Simulation summary

RhCuZn4 (Cmcm) / r²SCAN / Rh-4d N(EF) per eV per Rh atom: 0.62 / Cu-3d N(EF) per eV per Cu atom: 0.11 / Zn-3d N(EF) per eV per Zn atom: 0.009
orthorhombic Hf₂ZrNiPt₂Al₃ (Amm2) / r²SCAN / 400–700 nm absorption cross section per volume of a sphere in water in the small-particle limit: 13 μm²/μm³ / 700–1350 nm absorption cross section per volume of a sphere in water in the small-particle limit: 3.9 μm²/μm³